When a film of ZnSe(110) on ScAuSn(110) is calculated with r2SCAN+rVV10 with HSE06 band edges, the valence offset (film less substrate) is -1.81 eV and the conduction offset (film less substrate) is 0.37 eV.
We ran r2SCAN+rVV10 with HSE06 band edges on R-3c TeO3(10-11) on Fd-3m Si(111) and found that its valence offset (film less substrate) is -2.53 eV and its conduction offset (film less substrate) is -0.50 eV.
When a film of cubic LaAlO<sub>3</sub>(110) on CaMnO<sub>3</sub>(001) is calculated with r2SCAN+rVV10 with HSE06 band edges, the valence offset (film less substrate) is 0.20 eV and the conduction offset (film less substrate) is 3.16 eV.
When a film of Cu<sub>3</sub>NbSe<sub>4</sub>(110) on ZrMo<sub>2</sub>O<sub>8</sub>(001) is calculated with r2SCAN+rVV10 with HSE06 band edges, the valence offset (film less substrate) is 3.58 eV and the conduction offset (film less substrate) is 1.40 eV.
When I-42d CdSnAs2(110) on P-4m2 InGaAs2(112) [zincblende (110)], fit 3 is calculated with r2SCAN+rVV10 (remark: not checked against measurements), the valence offset (film less substrate) is -0.04 eV and the conduction offset (film less substrate) is -0.27 eV.
When Pm-3m Ca3PN(100) on P41212 TeO2(101) is calculated with r2SCAN+rVV10 with HSE06 band edges, the valence offset (film less substrate) is 3.29 eV and the conduction offset (film less substrate) is 0.78 eV.
When a film of Bi<sub>4</sub>Ge<sub>3</sub>O<sub>12</sub>(100) on cubic GaN(100) is calculated with r2SCAN+rVV10 with HSE06 band edges, the valence offset (film less substrate) is 0.36 eV.
We ran r2SCAN+rVV10 with HSE06 band edges on a film of In<sub>2</sub>O<sub>3</sub>(110) on ScAlO<sub>3</sub>(100) and found that its valence offset (film less substrate) is 0.41 eV and its conduction offset (film less substrate) is -3.52 eV.